Calculated properties

According to r²SCAN + Boltzmann transport with a constant relaxation time, Ba3Al2Ge2 (Immm) (r2SCAN structure, axes a < b < c) (remark: this method missed its lab check on Hall coefficients for a constant mean free path; a component's sign depends on the scattering that is assumed; so anisotropic that a polycrystal's value can lie far from the mean) has a weak-field ordinary Hall coefficient at 295 K with the magnetic field along the a axis of 45.5 ×10⁻¹⁰ m³/C, an initial slope dρ_H/dB of the ordinary Hall resistivity for B ∥ b at 295 K (negative if electron-like) of -6.49 ×10⁻¹⁰ m³/C, a low-field ordinary Hall coeff. (295 K, B ∥ c, n-type negative) of 3.62 ×10⁻¹⁰ m³/C and a 295 K ordinary Hall coeff. (low field, avg. over directions, − for electrons, + for holes) of 14.2 ×10⁻¹⁰ m³/C.
According to r²SCAN+rVV10 with PBEsol's Born charges and ε∞, Hf-doped anatase TiO₂ (1 Hf replacing Ti per 8 f.u.) ((001) film at +2% biaxial strain, space group P2, the ideal anatase cell's axes a ≤ b, single domain at 0 K and fixed strain) (remark: this method missed its lab check; the cell is polar, so this may be a frozen ferroelectric's response) has a ⟨εs⟩ of 67.5, a static out-of-plane permittivity of 31.4, a static relative permittivity along the a axis of 85.4, a b-axis static dielectric constant of 85.4 and a total (ionic + electronic) dielectric constant in the c direction of 31.5.
According to harmonic transition-state theory on rev-vdW-DF2, the reaction Ir(CH2CHCHCH2)(Cp)* + O* → Ir(cyclo[CCHCHCHCH])(CH2CHCHCH2)* + OH* on Ir(111) (remark: this method missed its lab check on barriers; a lower path, on which other bonds change too, may exist) has a common logarithm of the rate constant of the forward reaction in s⁻¹ per site, at 200 °C and unit coverages of 6.3, a common logarithm of the rate constant of the forward reaction in s⁻¹ per site, at 300 °C and unit coverages of 7.5, a common logarithm of the rate constant of the forward reaction in s⁻¹ per site, at 400 °C and unit coverages of 8.4 and a lg(k_rev/s⁻¹) at 300 °C, site-normalised, unit coverages of -16.9.
At the r²SCAN molecular dynamics level, one impact of a neutral 5 eV Cl atom on bare monoclinic HfO2(-111) (incident along the normal, aimed at a point 0.1 Å from the highest Hf atom, on a line that passes 1.69 Å from O at the top and 0.10 Å from Hf 0.9 Å below the top, slab at 0 K, depths below the host's highest atom, negative above it) (remark: one trajectory, not a mean) shows a net potential-energy increase ΔEp after 1.3 fs of -0.09 eV, a net potential-energy increase ΔEp after 13.2 fs of -0.23 eV, a net potential-energy increase ΔEp after 24.9 fs of -0.59 eV, a net potential-energy increase ΔEp after 36.2 fs of -0.96 eV, a net potential-energy increase ΔEp after 51 fs of 3.76 eV and a net potential-energy increase ΔEp after 53.2 fs of 3.99 eV.